Ti3Ta3C4Si2 (P-3m1), neutral Ti-on-Ta antisite (3-fold site), 48-atom cell by PBEsol+DMFT → largest lasting moment of a d shell in the paramagnet 0.081 μB, largest instantaneous moment of a d shell 1.562 μB
ordered Mg0.25Cd0.75Se0.25Te0.75 (P3m1, trigonal), (11-20) surface, 4.5 Å thin film by r2SCAN → surface energy 0.25 J/m²
La3BiO7 (Cmcm, orthorhombic), Ca atom occupying a La lattice site (7-fold site), 1 in every 12 substituted by r2SCAN+D3(BJ) (remark: doubtful) → calculated widest gap near the Fermi level 1.455 eV
LaFePtB2 (F222) by r2SCAN → density 9.290 g/cm³, mean distance to the nearest neighbour 2.302 Å, mean distance from Pt to its 4 nearest neighbours 2.090 Å
Sc6MnGa5 (Immm, orthorhombic) by SevenNet-l3i5 (machine-learned potential) → formation energy -0.52 eV per atom
AuPb3 (I-42m, tetragonal), (110) surface, 8.5 Å thin film by PBEsol (remark: doubtful) → density of states within about 0.2 eV of the Fermi level 0.598 states/eV per atom
Ba2Cu3Se2O2 (I4/mmm), (100) surface, 8.0 Å film by PBEsol (remark: doubtful) → work function 4.31 eV
Y2PtNi3Si4 (P-4m2, tetragonal), Sb atom occupying a Si lattice site (site 1 of 3), 1 in every 16 substituted by r2SCAN → lattice constant a 3.997 Å, lattice constant c 9.667 Å, mean distance from the doped site to its 4 nearest neighbours 2.425 Å, change in volume per atom 1.785 %
CaZnOS (P63mc, hexagonal), (11-20) surface, 7.5 Å thin film by r2SCAN+D3(BJ)-ATM → electron affinity 2.09 eV
TaTi2Si3 (P2/m), (100) surface, 5.6 Å film by r2SCAN+SOC → surface energy 1.76 J/m²
AuAg4In (C2/m, monoclinic) by HSE06 → calculated band gap 0.00 eV
WB2 (R-3m, rhombohedral), (11-20) surface, 6.0 Å thin film by HSE06 → density of states within about 0.2 eV of the Fermi level 0.258 states/eV per atom
Ir4Al (I4/m, tetragonal), (001) surface, 9.6 Å thin film by LDA → calculated band gap 0.00 eV
MnPbTeO6 (P312, trigonal), (11-20) surface, 5.1 Å thin film by HLE16 (remark: not the ground state) → ionization potential 8.31 eV
Na2CdSiS4 (I-42m, tetragonal) by TASK → hole mass (harmonic mean over directions) 1.349 m_e
Sc8Se3S4 (C2/m, monoclinic), N atom occupying a S lattice site (site 3 of 3), 1 in every 8 substituted by HSE06 → density of states within about 0.4 eV of the Fermi level 0.355 states/eV per atom
Hf2MoN3 (P-6m2, hexagonal), neutral Hf on the Mo site, 48 atoms per supercell by r2SCAN → density of states within about 0.4 eV of the Fermi level 0.471 states/eV per atom
Pd6Au2Ag (C2/m, monoclinic), neutral vacancy on the Au sublattice, relative to the pure elements, supercell of 36 atoms by r2SCAN → formation energy 1.61 eV
KAuC2 (P4/mmm, tetragonal) by DD-RSH-CAM → calculated widest gap near the Fermi level 3.642 eV, calculated gap between filled and empty levels 3.642 eV
Pd3Se4 (C2/m) by r2SCAN+D3(BJ) → volume 19.3 Å³ per atom
Mo7CrN8 (P3m1, trigonal), Bi atom occupying a Mo lattice site (site 3 of 3), 1 in every 14 substituted by r2SCAN → lattice constant a 5.807 Å, lattice constant c 5.663 Å, mean distance from the doped site to its 6 nearest neighbours 2.409 Å, change in volume per atom 5.200 %
Ag2HgSiSSe3 (Cm, monoclinic), As atom occupying a S lattice site, 1 in every 4 substituted by LDA → substitution energy 1.50 eV
RbAuSeS2 (C2/c, monoclinic), (100) surface, 12.1 Å thin film by rev-vdW-DF2 (remark: doubtful: the cells may differ in a second way, such as a distortion that only some of them made, so their differences needn't come from the stated change) → ionization potential 5.05 eV
Rh4Ni (Immm, orthorhombic), (001) surface, 19.7 Å thin film by LDA → density of states within about 0.2 eV of the Fermi level 1.739 states/eV per atom
Ba2AlTaO6 (Fm-3m, cubic), neutral interstitial H atom, relative to the pure elements, supercell of 40 atoms by PBEsol → formation energy 2.53 eV
Ba2MgP2 (Cmc21, orthorhombic) by BEEF-vdW → mean electron effective mass 0.48 electron masses
InSbO3 (R3m, rhombohedral), Pb atom occupying a Sb lattice site, 1 in every 7 substituted by DD-r2SCANH → calculated widest gap near the Fermi level 3.074 eV, calculated gap between filled and empty levels 2.115 eV, net spin moment of the cell 1 μB, largest spin moment on one atom 0.157 μB
YNi4GaAl2 (R-3m, rhombohedral), (11-20) surface, 6.0 Å thin film by HSE06 → calculated band gap 0.00 eV
NiCo3 (Pm-3m) by r2SCAN → density of states within about 0.4 eV of the Fermi level 0.847 states/eV per atom, spin polarisation near the Fermi level -70.89 %, largest spin moment on one atom 1.924 μB
Sc6Se2Te3S (C2, monoclinic) by PET-OMAD-S (machine-learned potential) → formation energy -1.49 eV per atom
ZrNb2CrC4 (R3m, rhombohedral), (11-20) surface, 7.9 Å thin film by r2SCAN (remark: doubtful) → density of states within about 0.2 eV of the Fermi level 0.289 states/eV per atom, spin polarisation near the Fermi level -4.59 %, largest spin moment on one atom 2.096 μB
Sr2PdAg (P4/mmm, tetragonal), (110) surface, 7.9 Å thin film by HSE06 → calculated band gap 0.00 eV